AlPS (space group P213, No. 198); DFT (PBE); energy of formation: -0.59 eV per atom
NiReO4 (space group P21/c, No. 14); DFT (r2SCAN); energy of formation: -1.51 eV per atom
Na2CN2 (space group C2/m, No. 12); DFT (r2SCAN); energy of formation: -0.58 eV per atom
Mg(OH)2·H2O (space group P1, No. 1); rev-vdW-DF2; energy of formation: -1.49 eV per atom
LiHgVO4 (space group Ima2, No. 46); DFT (r2SCAN); energy of formation: -1.90 eV per atom
Ba2As (space group P-3m1); r²SCAN+rVV10; energy of formation: -1.07 eV per atom
Rb4I3Br (space group Cmmm); r²SCAN+rVV10; energy of formation: -1.77 eV per atom
K5Ti3O8 (space group P-1, No. 2); r²SCAN+rVV10; energy of formation: -2.57 eV per atom
K5Na7O6 (space group P1, No. 1); DFT (r2SCAN); energy of formation: -1.23 eV per atom
La2Th2O7 (space group P-4m2, No. 115); DFT (r2SCAN); energy of formation: -3.90 eV per atom
Ca3Fe2Ge3O12 (space group Ia-3d); r²SCAN+U; energy of formation: -2.44 eV per atom
MnFe2ReO6 (space group R3, No. 146); r²SCAN+U; energy of formation: -1.72 eV per atom
ordered TiCo2Sn0.5Si0.5 (space group R-3m, No. 166); DFT (r2SCAN); energy of formation: -0.51 eV per atom
MgPd2Si2 (space group I4/mmm, No. 139); DFT (r2SCAN); energy of formation: -0.49 eV per atom
BaEr2Se4 (space group Pnma, No. 62); HSEsol; energy of formation: -2.26 eV per atom
NiCoVSe4 (space group Imma, No. 74); DFT (r2SCAN); energy of formation: -0.54 eV per atom
BaInPbH (space group P3m1, No. 156); hybrid DFT (HSE06); energy of formation: -0.48 eV per atom
Ni2(PO4)F (space group I41/amd, No. 141); r²SCAN+U; energy of formation: -2.07 eV per atom
MnI2 (space group I-42d, No. 122); r²SCAN+U+rVV10; energy of formation: -0.79 eV per atom [experiment: MnI2 (P-3m1): formation enthalpy -242.8 kJ/mol, or -0.8388 eV/atom (298 K)]
Bi2Pt2O7 (space group Fd-3m); r²SCAN+rVV10; energy of formation: -1.03 eV per atom
CaIr2As2 (space group I4/mmm, No. 139); DFT (r2SCAN); energy of formation: -0.63 eV per atom
hexagonal Pd2Ge (space group P-62m, No. 189); DFT (PBE); energy of formation: -0.53 eV per atom
LiCoRhSb (space group P4/nmm, No. 129); DFT (r2SCAN); energy of formation: -0.32 eV per atom
CaNi3O6 (space group C2/m, No. 12); r²SCAN+U; energy of formation: -1.42 eV per atom